DFT results

C12H10Cd2N16 (P-1) was studied in r2SCAN+rVV10, where its stiffness matrix element C44 equals 6.7 GPa, its stiffness matrix element C55 equals 6.6 GPa, its stiffness matrix element C66 equals 4.1 GPa, its stiffness matrix element C14 equals -0.1 GPa, its stiffness matrix element C15 equals 3.9 GPa and its stiffness matrix element C16 equals 0.5 GPa.

Within r2SCAN+rVV10, C20H18N4NiO6 (P-1) is found to have a stiffness matrix element C24 of -2.7 GPa, a stiffness matrix element C25 of 0.7 GPa, a stiffness matrix element C26 of 20.9 GPa, a stiffness matrix element C34 of -3.0 GPa, a stiffness matrix element C35 of 3.0 GPa and a stiffness matrix element C36 of -3.4 GPa.

Within r2SCAN meta-GGA, zeta-niobium pentoxide is found to have a stiffness matrix element C11 of 300 GPa, a stiffness matrix element C12 of 97.5 GPa, a stiffness matrix element C13 of 81.7 GPa, a stiffness matrix element C22 of 208 GPa, a stiffness matrix element C23 of 78.6 GPa and a stiffness matrix element C33 of 174 GPa.

Within r2SCAN+U, SrMgV(PO4)2 (P-1) is found to have a stiffness matrix element C45 of 1.2 GPa, a stiffness matrix element C46 of -2.0 GPa and a stiffness matrix element C56 of 7.7 GPa.